Calculated properties

Task: estimate the DFT-r2SCAN result for Br$_2$Sr in Pnma.
Answer: rutile-phase energy relative to the reference structure 30 meV/atom

Task: estimate the DFT-r2SCAN result for antifluorite Rb2O in Fm-3m.
Answer: rutile-phase energy relative to the reference structure 60 meV/atom